Calculated properties

At the PBEsol ΔSCF on r2SCAN+rVV10 geometries level, a surface O atom (bonded to Si; accepting 2 H bonds from O; 0.2 Å below the adsorbate-free surface's top heavy atom) beside reacted Al(NMe2)3 (turned into C6H20AlN3 (with H2 from the slab, on O)) on SiO2(0001) (α-quartz, 9.7 geminal silanols/nm²) (coverage 0.70 per nm²) (remark: its lab check passed, but had no case like this; other products may be lower) shows an O 1s core-level binding energy (CLBE, from the surface's pre-adsorption vacuum level, aligned to one measured peak) of 536.09 eV and an O 1s binding energy shift relative to the substrate peak of -1.89 eV.
At the HISS level, Au on Si's site next to Bi on Si's site in diamond cubic Si (space group Fd-3m) (net spin 0 μB at charge 0 and 1 μB at charge -1) (remark: the spin is unsure; such values missed their lab check) shows an emission bandwidth at 0 K for electron capture by a center of charge 0 of 0.10 eV and an emission FWHM at 0 K for hole capture in charge state -1 of 0.10 eV.
According to r2SCAN+rVV10, the reaction BCl2* + H* → BCl* + HCl(g) (elimination from an adsorbed fragment; the group's Cl leaves with the other site's H, and its B atom bonds to that site) at the two atoms of one dimer (Ge-BCl2 and Ge-H) on otherwise H-covered Ge(001) with a (2×1) reconstruction (2.56 nm² cell) (remark: not checked against measurements; other bonds change too) has a reaction energy ΔEr to the isolated products of 2.33 eV, a reaction energy ΔE before by-product desorption, products adsorbed of 2.09 eV and a desorption energy of the gas-phase product of 0.24 eV.
At the RPBE//rev-vdW-DF2 level, splitting of Ru(CO)4* into Ru(CO)3* and CO* on the (0001) face of ruthenium with preadsorbed oxygen at 5.9 × 10¹⁴ cm⁻² (1.02 nm² cell) (remark: the layer rearranges into a higher form than its reference, and a lower one may exist) shows an activation energy from the adsorbed reactant of 0.17 eV and a TS energy vs. gas-phase reactant of -1.08 eV.
At the DFT (r2SCAN) level, vacancy-mediated migration of magnesium in zirconium diboride (ZrB2) (space group P6/mmm, #191) (on Zr's site, paired with a vacancy of Zr, rich limits set by the pure elements or spontaneous vacancies, ignoring other compounds) (remark: this method missed its lab check; may not be converged with the cell's size; diffusion in real samples may be far faster) shows an activation energy of diffusion with equilibrium vacancies, Zr-rich of 10.78 eV and an activation energy of diffusion with equilibrium vacancies, B-rich of 7.58 eV.
According to r2SCAN on HSE06 geometries, tungsten at the aluminum position in w-aluminum nitride (charge -1, spin 2, about Cs symmetry, nucleus: Al with 4 N at 1.85 to 1.91 Å, 2.92 Å from the atom with the most spin, mean of 2 alike) (remark: sensitive to the k-mesh) has a ²⁷Al quadrupolar coupling constant of -3.78 MHz and a spin density integrated over the atom's Voronoi cell of 0.103 electrons.
According to DFT (r2SCAN), a Ga atom (neighbours O at 1.87, 1.92, 2.02 and 2.12 Å; H at 1.63 Å; nearest metal In at 3.02 Å; 1.63 Å from the defect) at an O vacancy holding one H (charge +1; as H on metal; the missing O was bonded to 1 In and 2 Ga; nearest metals Ga at 1.6 Å, In at 2.5 Å, Ga at 2.8 Å, Ga at 2.8 Å and In at 3.2 Å) in amorphous phase of In-Ga-Zn-O with 2:3:1 cation stoichiometry (remark: such values missed their lab check; a learned potential made the glass; includes a lasting rearrangement of the glass) has a gallium-71 quadrupolar coupling C_Q of -26.9 MHz and a quadrupolar asymmetry of 0.64.
According to DD-PBE0 on HSE06 geometries, tungsten at the titanium position in rutile (titania) (charge 0, spin 1, about Cs symmetry) has a total oxygen spin population of 0.20 electrons, a total titanium spin population of 1.21 electrons and a total tungsten spin population of 0.59 electrons.
According to ωB97X-D3(BJ), gaseous VCl3(OSiMe3) (name: trichloro(trimethylsiloxo)vanadium) has a maximum Hirshfeld spin population on a single Cl atom of 0.04 and a Hirshfeld group spin population of OSi(CH3)3 of -0.01.
At the binary-encounter-Bethe (BEB) theory on G0W0 levels//ωB97X-D3(BJ) level, gaseous Fe(C4H6) (name: (butadiene)iron) (remark: not checked against measurements) shows an electron-impact TICS at 50 eV of 14.2 Å², an electron-impact TICS at 70 eV of 15.0 Å², an electron-impact TICS at 100 eV of 14.8 Å², an electron-impact TICS at 200 eV of 12.1 Å², an electron-impact TICS at 500 eV of 7.43 Å² and an electron-impact TICS at 1000 eV of 4.60 Å².
According to DFT (r2SCAN), an O atom (bonded to 2 In and 1 Zn; 2.67 Å from the defect) at interstitial H (charge +1; as a hydroxyl; nearest metals Zn at 2.4 Å, In at 2.5 Å, Zn at 2.7 Å, In at 2.7 Å and Ga at 3.0 Å) in amorphous phase of In-Ga-Zn-O with 2:1:3 cation stoichiometry (remark: such values missed their lab check; a learned potential made the glass; includes a lasting rearrangement of the glass) has a ¹⁷O QCC (C_Q) of 4.91 MHz and a quadrupolar asymmetry of 0.59.
At the PBEsol ΔSCF on r2SCAN+rVV10 geometries level, a C atom (bonded to 3 H and C; one of 5 alike) of intact adsorbed Ta(OEt)5 on hydroxylated α-Al2O3(0001), with 15.3 bridging OH per nm² (coverage 0.73 per nm²) (remark: its lab check passed, but had no case like this) shows a C 1s core-level binding energy (CLBE, from the surface's pre-adsorption vacuum level, aligned to one measured peak) of 289.45 eV.